Calculated properties

HISS run on Co3Ru2(001) surface (space group Immm, #71), 12.6 Å film finished: theoretical band gap = 0.00 eV
DFT-HSE06 run on Bi2Si3O8Br (space group P1, #1), middle pair (remark: doubtful: it includes the strain energy of another functional's geometry) finished: interaction energy of the pair (negative for attraction) = -4.729 eV
DFT-HSE06 run on BiInTl2Br6 (space group R3, #146), substitutional iodine on the bromine site (site 2 of 2), 1 in 18 finished: theoretical widest gap near the Fermi level = 2.072 eV, theoretical gap between filled and empty levels = 2.072 eV
DFT-r2SCAN run on AlS (space group Fm-3m) finished: bulk modulus = 80 GPa
DFT-PBEsol run on ZnIrScY, thin (110)-oriented layer, about 10 Å thick, with Hf for the outermost Sc finished: density of states within about 0.2 eV of the Fermi level = 0.716 states/eV per atom
DFT-PBEsol run on ordered Na0.625Li0.375 (space group Im-3m, #229), substitutional hafnium on the sodium site (next to 8 Na), 1 in 20 (remark: doubtful) finished: substitution energy = 3.40 eV
DFT-r2SCAN run on PbSnLi4I8 (space group P-1, #2) (remark: doubtful: it includes the strain energy of another functional's geometry) finished: energy of mixing from Li2SnI4 and Li2PbI4 in the C2/m structure = 0.260 meV/atom
DFT-PBEsol run on CaLi2Br4 (space group C2/m, #12) finished: electron effective mass = 0.36 m_e
DFT (LDA) run on PbCdSeTe (space group P1) finished: theoretical widest gap near the Fermi level = 0.274 eV, theoretical gap between filled and empty levels = 0.274 eV
DFT-HSE06 run on ordered Hf0.75Zr0.25C (space group P4/mmm, #123) finished: theoretical band gap = 0.00 eV
DFT-r2SCAN run on PtFe5(11-20) surface (space group R-3m, #166), 7.7 Å film (remark: not the ground state) finished: density of states within about 0.2 eV of the Fermi level = 0.593 states/eV per atom, spin polarisation near the Fermi level = -49.18 %, largest spin moment on one atom = 3.144 μB
N12 run on SrSn2Te3 (space group C2/m) finished: volume = 33.5 Å³/atom
HISS+SOC run on ZrAl2PbO6(11-20) surface (space group P-3m1, #164), 6.9 Å film (remark: doubtful: it includes the strain energy of another functional's geometry) finished: surface energy = 0.46 J/m2
DFT (LDA) run on Cu7Cr (space group Fm-3m, #225), neutral chromium on the copper site (next to 12 Cu), 32-atom cell finished: density of states within about 0.4 eV of the Fermi level = 0.492 states/eV per atom, spin polarisation near the Fermi level = 2.59 %, net spin moment of the cell = 19.77 μB, largest spin moment on one atom = 3.176 μB
r²SCAN+D3(BJ) run on MoVS3Se (space group P1), Sb substituting for Mo (next to 4 S and 2 Se), 1 in 4 finished: substitution energy = 4.51 eV
optB88-vdW run on SnGaZn2Pd4 (space group P4/mmm, #123), substitutional cadmium on the zinc site (14-fold site), 1 in 8 finished: density of states within about 0.4 eV of the Fermi level = 0.391 states/eV per atom